Within LAK with a full core hole on r²SCAN geometries, an O atom (neighbours Ga at 1.84 Å (which has 4 O), Zn at 1.85 Å (3 O), Zn at 1.90 Å (3 O); 2.82 Å from the defect) at an O vacancy (charge 0; the missing O was bonded to 1 In and 3 Zn; nearest metals Zn at 1.8 Å, In at 1.9 Å, Zn at 2.3 Å and Zn at 2.7 Å) in underdense amorphous InGaZnO4 of density 5.24 g/cm³ (spectrum broadened by 1 eV, photon energies calibrated using the experimental ZnO peak) (remark: not checked against measurements; a learned potential made the glass) is found to have a peak cross-section of the O K-edge absorption (1st of 4 peaks) of 1.00 Mb, a peak cross-section of the O K-edge absorption (2nd of 4 peaks) of 0.56 Mb, a peak cross-section of the O K-edge absorption (3rd of 4 peaks) of 0.50 Mb and a peak cross-section of the O K-edge absorption (4th of 4 peaks) of 0.39 Mb.

An O atom (neighbours Zn at 1.93 Å (which has 5 O), Zn at 1.97 Å (4 O), Zn at 1.98 Å (4 O), Zn at 1.98 Å (4 O)) in amorphous indium zinc oxide with an atomic In:Zn ratio of 1:2 (quenched structure 3, no defects, broadening of 1 eV, energy axis shifted so the ZnO peak matches experiment) was studied in LAK with a full core hole on r²SCAN geometries (remark: not checked against measurements; a learned potential made the glass), where its peak cross-section of the O K-edge absorption (1st of 5 peaks) equals 0.94 Mb, its peak cross-section of the O K-edge absorption (2nd of 5 peaks) equals 0.92 Mb, its peak cross-section of the O K-edge absorption (3rd of 5 peaks) equals 0.45 Mb, its peak cross-section of the O K-edge absorption (4th of 5 peaks) equals 0.60 Mb and its peak cross-section of the O K-edge absorption (5th of 5 peaks) equals 0.61 Mb.

An O atom (of a hydroxyl; neighbours Ga at 1.94 Å (which has 5 O), In at 2.09 Å (5 O); H at 0.987 Å; 0.99 Å from the defect) at interstitial H (charge +1; as a hydroxyl; nearest metals Ga at 2.4 Å, Ga at 2.6 Å, In at 2.6 Å, Ga at 2.8 Å and Ga at 2.9 Å) in amorphous oxide with a metal composition of In:Ga:Zn = 1:4:1 (spectrum broadened by 1 eV, photon energies calibrated using the experimental ZnO peak) was studied in r²SCAN with a full core hole (remark: not checked against measurements; a learned potential made the glass; includes a lasting rearrangement of the glass), where its peak cross-section of the O K-edge absorption (1st of 3 peaks) equals 0.59 Mb, its peak cross-section of the O K-edge absorption (2nd of 3 peaks) equals 1.27 Mb and its peak cross-section of the O K-edge absorption (3rd of 3 peaks) equals 1.11 Mb.

An O atom (neighbours Ga at 1.85 Å (which has 4 O), Zn at 1.95 Å (4 O), Zn at 1.98 Å (4 O)) in amorphous gallium zinc oxide with an atomic Ga:Zn ratio of 1:1 (quench 2, defect-free, rearranged to lower energy, 1 eV broadening, energies calibrated to expt. ZnO peak) was studied in r²SCAN with half a core hole (remark: not checked against measurements; a learned potential made the glass), where its peak cross-section of the O K-edge absorption (1st of 3 peaks) equals 1.03 Mb, its peak cross-section of the O K-edge absorption (2nd of 3 peaks) equals 1.02 Mb and its peak cross-section of the O K-edge absorption (3rd of 3 peaks) equals 0.66 Mb.

Within LAK with a full core hole on r²SCAN geometries, an O atom (neighbours In at 2.17 Å (which has 5 O), In at 2.18 Å (6 O), In at 2.18 Å (5 O), In at 2.29 Å (6 O)) in amorphous indium gallium oxide with an atomic In:Ga ratio of 2:1 (quenched structure 7, no defects, broadening of 1 eV, energy axis shifted so the ZnO peak matches experiment) (remark: not checked against measurements; a learned potential made the glass) is found to have a peak cross-section of the O K-edge absorption (1st of 2 peaks) of 1.35 Mb and a peak cross-section of the O K-edge absorption (2nd of 2 peaks) of 0.82 Mb.